First-principles data

Compound, Symmetry, Case, Functional, Remark, Result
"HCOOH(a) → HCOO(a) + H(a) on Ru(0001) precovered with 1.3 1,5-COD/nm²", -, "1.59 nm² cell, cod: 1,5-cyclooctadiene", optB88-vdW//rev-vdW-DF2, the same calculation in rev-vdW-DF2 missed its lab check on clean surfaces' barriers; any barrier to entering the layer is left out, "apparent activation barrier, referenced to the gas-phase reactant -0.55 eV"
monoclinic-phase ZrO2(-111) with no adsorbates, -, "reaction ZnEt* → Zn* + Et* (further dissociation; following ZnEt2 → ZnEt* + Et*; the grafted Zn is bonded to one O of the surface), 1.33 nm² cell", r2SCAN+rVV10, -, ΔE_ZPE of the reaction -0.02 eV
Ta(110) with 7.3 F per nm² on its terrace, -, "etch step *TaF3 + *F → TaF4(g) (the Ta is an adatom, and takes F from the terrace), 1.23 nm² cell", rev-vdW-DF2//r2SCAN+rVV10, not checked against measurements; the open-shell product is less sure, "effective activation energy E_a,eff (largest uphill climb from any state to a later one, desorption included) 2.43 eV"
the aqueous oxidation of the Al-As bond of AlCl2(H2O)-AsH2 (a cluster model of AlAs) by Br2, -, "3 further explicit waters, etchant at 1 mol/L, multistep oxidation", ωB97M-V/SMD//B3LYP-D4, "this method missed its lab check; the change with temperature is unreliable; rough, as its top isn't a saddle; the metal has fewer neighbors than in many solids, so may react far more easily than its film; the metal may hold too few waters; ωB97M-V's barriers on metals are below measured ones", Gibbs free energy of activation ΔG‡ at 80 °C for the greatest climb from the reactants or any previously reached minimum 18.5 kJ/mol; per-bond log10 TST rate (rate in s⁻¹) for 1 M etchant at T = 80 °C 10.1
single-silanol-terminated (101) surface of α-cristobalite SiO2 with a hydroxyl density of 4.9 nm⁻², -, "etch step (*CH2)Si(CH3)3 + H2O(g) → *CH3 + Si(CH3)3(OH)(g) (H2O breaking the last Si-C back bond), 1.63 nm² cell", r2SCAN+rVV10, -, Si-O distance at the transition state (a bond that the reaction forms) 2.52 Å; C-H distance at the transition state (a bond that the reaction forms) 1.18 Å; oxygen–hydrogen separation in the transition state for the bond that breaks 1.62 angstrom; silicon–carbon separation in the transition state for the bond that breaks 2.33 angstrom; lower bound on the magnitude of the TS imaginary frequency 223 cm-1
GaN, P63mc, "Mn on Ga's site at the perfect basal screw dislocation, Burgers vector 1/3⟨11-20⟩, line along ⟨11-20⟩, core structure: shuffle set, in the middle of a six-membered ring, one defect per 12.7 Å of line", HSE06 on r2SCAN geometries, not checked against measurements, Fermi level above the bulk VBM at which the defect in the bulk changes between charge states 0 and -1 1.62 eV
"Cu(CF3C(O)CC(CF3)O)* → Cu* + CF3C(O)CC(CF3)O* at the Al/Cu-terminated η2-CuAl(001) surface, with axes labelled so that b < c < a", -, -, r2SCAN+rVV10//rev-vdW-DF2, the same calculation in rev-vdW-DF2 missed its lab check; an earlier saddle may be higher, activation energy from the adsorbed reactant 0.23 eV
CdI2 in solid form, -, "layered structure, space group P3m1, 13 formula units per primitive cell", rev-vdW-DF2, -, density 5.591 g/cc; lattice constant a 4.287 Å; lattice constant c 88.843 Å